| Compound | Symmetry | System | Method | Remark | Work function Φ [eV] |
|---|---|---|---|---|---|
| TiCrAlC | P-3m1 | (10-10) surface, 12.8 Å film | DFT-PBE | doubtful | 3.73 |
| In4Ba | - | (100)-oriented slab, ca. 7 Å thick, outermost indium exchanged for aluminum | DFT-PBEsol | - | 3.72 |